First-principles data

Formula; System; Theory; Remark; Only stable charge state within the gap of amorphous InGaZn₄O₇ [e]
interstitial fluorine near the interface between amorphous Al₂O₃ and the underlying amorphous InGaZn₄O₇; 0.9 Å into the amorphous Al2O3 from interface 1, bonded to 1 Al + 1 Ga + 1 Zn at charge -1; HISS; "one site in one model; shallow levels aren't counted"; -1